First-principles data

Hf3S4Te2 in P-3m1, trigonal, neutral sulfur vacancy defect (Vac_S) (site 2 of 2), 36-atom simulation cell
functional: r2SCAN+D3(BJ)
near-Fermi-level density of states (DOS, window half-width ≈ 0.4 eV): 0.289 states/eV per atom

CaTi2O4 in Cmcm, Re substituting for Ti, 1 in 12
functional: DFT-r2SCAN
near-Fermi-level density of states (DOS, window half-width ≈ 0.4 eV): 0.391 states/eV per atom

Au6Si in P4/mmm, tetragonal
functional: r2SCAN+D4
near-Fermi-level density of states (DOS, window half-width ≈ 0.4 eV): 0.302 states/eV per atom

RhScGe in Pnma, orthorhombic, yttrium on the scandium site (Y_Sc), 1 out of 8
functional: vdW-DF3-opt2
near-Fermi-level density of states (DOS, window half-width ≈ 0.4 eV): 0.507 states/eV per atom

Pt4MoNb5W6 in I-42m, tetragonal
functional: DFT-r2SCAN
near-Fermi-level density of states (DOS, window half-width ≈ 0.4 eV): 0.952 states/eV per atom

Ir2Sr2O7 in Fd-3m, cubic, neutral iridium vacancy defect (Vac_Ir), 44-atom simulation cell
functional: SOGGA11
near-Fermi-level density of states (DOS, window half-width ≈ 0.4 eV): 0.759 states/eV per atom
electron spin polarization in an energy window around EF: 4.86 %
M_tot per cell: 4.604 Bohr magnetons
largest local magnetic moment (spin contribution): 0.517 Bohr magnetons

HfGa2-type Al2Ti, tin on the titanium site (Sn_Ti), 1 out of 8
functional: DFT-r2SCAN
near-Fermi-level density of states (DOS, window half-width ≈ 0.4 eV): 0.489 states/eV per atom

AgPt2 in P3, trigonal, neutral platinum antisite on the silver site (Pt_Ag) (next to 3 Ag and 9 Pt), 36-atom simulation cell
functional: optB88-vdW
near-Fermi-level density of states (DOS, window half-width ≈ 0.4 eV): 0.922 states/eV per atom

ZnCoRh2Sc4 in R-3m, rhombohedral, lanthanum on the scandium site (La_Sc) (next to 1 Co, 4 Rh, 6 Sc and 3 Zn), 1 out of 16
functional: HISS
near-Fermi-level density of states (DOS, window half-width ≈ 0.4 eV): 0.377 states/eV per atom

SnZn2Zr5 in Fmmm, orthorhombic, neutral tin vacancy defect (Vac_Sn), 32-atom simulation cell
functional: DFT-r2SCAN
near-Fermi-level density of states (DOS, window half-width ≈ 0.4 eV): 1.230 states/eV per atom

Ga3NiCa3 in P-1, triclinic
functional: DFT-HSE06
near-Fermi-level density of states (DOS, window half-width ≈ 0.4 eV): 0.472 states/eV per atom

Hf2CS in R3m
functional: AM05
near-Fermi-level density of states (DOS, window half-width ≈ 0.4 eV): 0.145 states/eV per atom